Simulation summary

## tungsten hemicarbide (space group P-31m), F at a vacancy trap on the C sublattice, lowest-energy C site
RPBE on rescaled r2SCAN geometries results
remark: not checked against measurements; includes the vacancy's move to another kind of site
log10 of the vacancies per host atom needed to trap half of the F (100 °C): -1.3
log10 of the vacancies per host atom needed to trap half of the F (400 °C): -0.8
log10 of the vacancies per host atom needed to trap half of the F (800 °C): -0.6

## vanadium(III) nitride (space group P-6m2), F at a vacancy trap on the N sublattice
RPBE on rescaled r2SCAN geometries results
remark: not checked against measurements
log10 of the vacancies per host atom needed to trap half of the F (100 °C): -70.3
log10 of the vacancies per host atom needed to trap half of the F (400 °C): -39.3
log10 of the vacancies per host atom needed to trap half of the F (800 °C): -25.0